Calculated properties

Formula; Symmetry; System; Functional; Remark; Result; measured
PrBi8Fe7(BO3)16; R-3; -; r2SCAN+U; 4f moments left out; "maximum magnetic moment on an individual atom 4.08 μB; saturation magnetisation μ_0M_s 0.07 T; energy by which FM order is favored over the best competing order -7 meV per magnetic atom"; -
AlYBr6; P-1; -; DFT (r2SCAN); -; "D_calc 3.41 g/cc; ΔE vs. competing phases 12 meV per atom; E_coh 3.66 eV atom⁻¹"; -
BaSr3Te2Se2; R-3m; Rb on Sr's site; r2SCAN, against HSE06's band edges; -; "depth of the defect's deepest level from the nearer band edge 0.27 eV; acceptor level above the VBM 0.27 eV"; -
rock-salt HfN; Fm-3m; no spin; DFT (r2SCAN); -; calculated energy gap 0.00 eV; HfN (Fm-3m): band gap = 0 eV (a metal, no gap)
BeSiN2; Pca2_1; -; r2SCAN, averaged at 300 K, over all directions; -; average hole effective mass 1.94 m_e; -
CdCON2H4Cl2; P-1; -; r2SCAN+rVV10; -; E_form -0.82 eV atom⁻¹; -
TaNbO5; P21/m; -; the study of doping limits (r2SCAN, against HSE06's band edges); -; n-type doping limit below the conduction band minimum 0.12 eV; -
Al2La3O7; I4/mmm; -; DFT (r2SCAN); -; volume 12.0 A^3/atom; -
ScGe3; Cmcm; -; DFT (r2SCAN); -; magnetization M 0.00 μB/atom; -
FeLiO2; P6_3mc; -; hybrid DFT (HSE06); -; "maximum magnetic moment on an individual atom 4.02 μB; saturation magnetisation μ_0M_s 1.53 T"; FeLiO2 (tetragonal, I41/amd): ordered moment = 4.5 μB (for Fe, 77 K)
HgLi2SiO4; Pc; -; DFT (r2SCAN); -; volume 11.4 A^3/atom; -
GaMn4B4; Immm; -; DFT (r2SCAN); -; "D_calc 6.61 g/cc; ΔE vs. competing phases 84 meV per atom; E_coh 4.82 eV atom⁻¹; electronic DOS g(EF) 0.34 per eV per atom"; -
Er3PrS6; P2_1/m; -; DFT (r2SCAN); -; K0 80 GPa; -
Cu3LaS3; R-3; -; HSE06+D3; -; E_form -1.07 eV atom⁻¹; -
AlBeCdCuTe4; I-4; -; r2SCAN+rVV10; -; "shear modulus G 25 GPa; Young's modulus of elasticity 66 GPa"; -
Ti17O32; I-4m2; -; DFT (r2SCAN); -; "mean surface energy of the equilibrium morphology 0.76 J m⁻²; Wulff area fraction of the main facet family 91 %; ECS flatness 1; elongation of the Wulff shape 1.38; sphericity Ψ of the equilibrium particle shape 0.86; formation energy E_f of 5 nm NPs -3.198 eV atom⁻¹"; -